Calculated properties

[r²SCAN] monoclinic HfO2(001), aminated, with areal densities of 3.8 nm⁻² bridging NH2 and 3.8 nm⁻² bridging OH, one impact of a neutral 25 eV Ar atom, incident along the normal, aimed at a point 0.1 Å from the highest Hf atom, on a line that passes 1.90 Å from H 1.2 Å above the top and 1.82 Å from N 0.4 Å above the top, slab at 0 K, at the moment of the greatest force on the projectile (remark: not checked against measurements; one trajectory, not a mean): potential energy with respect to the substrate at rest and the projectile at infinite separation = 18.98 eV
[r²SCAN] F-terminated Si(100)-(2×1) (one F per dimer atom), one impact of a neutral 75 eV Ar atom, θi = 0°, b = 1.31 Å from Si at −2.5 Å and 0.63 Å from Si at −3.9 Å relative to the top, T_slab = 0 K, at max force on the projectile (remark: not checked against measurements; one trajectory, not a mean): potential energy with respect to the substrate at rest and the projectile at infinite separation = 32.95 eV
[r²SCAN+rVV10 on r²SCAN geometries] β-Si3N4(0001) functionalized with 6.0 F/nm² and 6.0 NH/nm², one impact of a neutral 50 eV Ar atom, 0° incidence, line of flight 0.15 Å from H located 0.7 Å above the top and 0.52 Å from N located 0.2 Å under the top, surface temperature 0 K, at the frame of greatest force on the projectile (remark: not checked against measurements; one trajectory, not a mean): potential energy with respect to the substrate at rest and the projectile at infinite separation = 11.64 eV